crystal & space group & case & theory & remark & result \\
\hline
hcp Cu & - & +4.5% biaxial strain in the (0001) plane & ADP (force field) & - & frequency of the lowest Γ-point optical mode (negative values denote imaginary frequencies) 127.2 cm^-1 \\
rhombohedral Be2 S5 Se2 Zn5 & R3m, #160 & - & PET-OMat-S (machine-learned potential) & - & frequency of the lowest Γ-point optical mode (negative values denote imaginary frequencies) 35.67 cm^-1 \\
RbZn4P3 & R-3m & - & PBEsol & - & frequency of the lowest Γ-point optical mode (negative values denote imaginary frequencies) 43.63 cm^-1 \\
HfCu2Zn & P4/mmm & - & HSE06 & - & frequency of the lowest Γ-point optical mode (negative values denote imaginary frequencies) 115.0 cm^-1 \\
TaPd2Au & I4/mmm & - & EAM (force field) & doubtful: it relaxed to a cell whose proportions differ from the given one's by over 8% & frequency of the lowest Γ-point optical mode (negative values denote imaginary frequencies) 82.97 cm^-1 \\
monoclinic Ag1 As1 Cs1 Rb1 & P2$_{1}$/m, #11 & - & MACE-MPA-0 (machine-learned potential) & - & frequency of the lowest Γ-point optical mode (negative values denote imaginary frequencies) 43.78 cm^-1 \\
monoclinic C$_{2}$H$_{4}$Sb$_{4}$ & Cc, #9 & - & rVV10 & - & frequency of the lowest Γ-point optical mode (negative values denote imaginary frequencies) 20.81 cm^-1 \\
tetragonal B2 Mg1 N4 Si1 & I-42m, #121 & - & PBEsol & - & frequency of the lowest Γ-point optical mode (negative values denote imaginary frequencies) 379.9 cm^-1; average electronic part of the relative permittivity 4.924; directionally averaged long-wavelength refractive index 2.219; birefringence Δn (n$_{e}$ − n$_{o}$) 0.029 \\
rhombohedral Se1 Si1 Y2 & R-3m, #166 & - & HSE06 & - & frequency of the lowest Γ-point optical mode (negative values denote imaginary frequencies) 130.5 cm^-1 \\
Na2Li2IrO4 & C2/m & - & PET-OMat-S (machine-learned potential) & - & frequency of the lowest Γ-point optical mode (negative values denote imaginary frequencies) 152.4 cm^-1 \\
Sc3GaSe3S3 & R3 & - & MACE-MPA-0 (machine-learned potential) & - & frequency of the lowest Γ-point optical mode (negative values denote imaginary frequencies) 69.62 cm^-1 \\
hexagonal C2 Cu1 Ge1 Mo4 & P-6m2, #187 & - & HSE06 & - & frequency of the lowest Γ-point optical mode (negative values denote imaginary frequencies) 78.30 cm^-1 \\
tetragonal Cu2 Na1 S4 V1 & P-42m, #111 & - & MACE-MPA-0 (machine-learned potential) & - & frequency of the lowest Γ-point optical mode (negative values denote imaginary frequencies) 67.69 cm^-1 \\
tetragonal Al1 Cu5 Zn2 & I4/mmm, #139 & - & HSE06 & - & frequency of the lowest Γ-point optical mode (negative values denote imaginary frequencies) 125.1 cm^-1 \\
cubic F6 K2 N1 Na1 & Fm-3m, #225 & - & PBEsol & - & frequency of the lowest Γ-point optical mode (negative values denote imaginary frequencies) 59.58 cm^-1 \\
orthorhombic Fe1 Li4 P2 & Immm, #71 & - & MACE-MPA-0 (machine-learned potential) & - & frequency of the lowest Γ-point optical mode (negative values denote imaginary frequencies) 105.5 cm^-1 \\
rhombohedral C2 Mn1 O6 Pb1 & R-3m, #166 & - & SevenNet-l3i5 (machine-learned potential) & - & frequency of the lowest Γ-point optical mode (negative values denote imaginary frequencies) -166.7 cm^-1 \\
cubic Laves phase PuPt$_{2}$ & - & - & LDA & - & frequency of the lowest Γ-point optical mode (negative values denote imaginary frequencies) 51.84 cm^-1 \\
Na2Ba2UO2S4 & P-1 & +1.5% biaxial strain in the (001) plane & r2SCAN & - & frequency of the lowest Γ-point optical mode (negative values denote imaginary frequencies) 75.13 cm^-1; average electronic part of the relative permittivity 4.645; directionally averaged long-wavelength refractive index 2.155 \\
tetragonal Ca2 Ir4 Si3 Ta1 & P-4m2, #115 & - & SevenNet-0 (machine-learned potential) & - & frequency of the lowest Γ-point optical mode (negative values denote imaginary frequencies) 47.66 cm^-1 \\
tetragonal As2 Mo1 Ni9 & P4/mmm, #123 & - & MACE-MPA-0 (machine-learned potential) & - & frequency of the lowest Γ-point optical mode (negative values denote imaginary frequencies) 64.83 cm^-1 \\
Re2Sn2S7Se & P3m1 & - & rVV10 & - & frequency of the lowest Γ-point optical mode (negative values denote imaginary frequencies) 19.74 cm^-1 \\
tetragonal Al2 Fe1 Hg1 Rh4 & P4/mmm, #123 & - & PBEsol & - & frequency of the lowest Γ-point optical mode (negative values denote imaginary frequencies) 96.70 cm^-1 \\
orthorhombic Cd1 Se1 Te4 Zn4 & Imm2, #44 & - & SevenNet-l3i5 (machine-learned potential) & - & frequency of the lowest Γ-point optical mode (negative values denote imaginary frequencies) 36.97 cm^-1 \\
hexagonal Pd1 Y8 & P-62m, #189 & - & SevenNet-l3i5 (machine-learned potential) & - & frequency of the lowest Γ-point optical mode (negative values denote imaginary frequencies) 39.23 cm^-1 \\
monoclinic Al2 In1 P1 Sb2 & Cm, #8 & - & PET-OMat-S (machine-learned potential) & - & frequency of the lowest Γ-point optical mode (negative values denote imaginary frequencies) 52.69 cm^-1 \\
cubic Ba2 Cu1 S6 U1 & Fm-3m, #225 & - & SevenNet-l3i5 (machine-learned potential) & - & frequency of the lowest Γ-point optical mode (negative values denote imaginary frequencies) -57.55 cm^-1 \\
trigonal Hg3 Mg1 S1 Se3 & P3m1, #156 & - & SG4 & - & frequency of the lowest Γ-point optical mode (negative values denote imaginary frequencies) 16.81 cm^-1 \\
triclinic C$_{38}$H$_{40}$Cl$_{6}$N$_{6}$O$_{2}$S$_{2}$ & P-1, #2 & at 0.5 GPa & r²SCAN+D3(BJ) & - & frequency of the lowest Γ-point optical mode (negative values denote imaginary frequencies) 32.77 cm^-1 \\
Ba5Mg & Cmmm & - & PBEsol & - & frequency of the lowest Γ-point optical mode (negative values denote imaginary frequencies) 16.29 cm^-1 \\
trigonal Al3 As2 In3 Sb4 & P3m1, #156 & - & SG4 & - & frequency of the lowest Γ-point optical mode (negative values denote imaginary frequencies) 23.58 cm^-1 \\
tetragonal C1 Cr1 Fe2 Sc1 & P4/mmm, #123 & - & LDA & - & frequency of the lowest Γ-point optical mode (negative values denote imaginary frequencies) 147.6 cm^-1 \\